(10$\bar{1}$0) Ir$_5$Cr surface [No. 189], 16.2 Å film by optB86b-vdW (remark: doubtful: it includes the strain energy of another functional's geometry) => surface formation energy 3.72 J/m2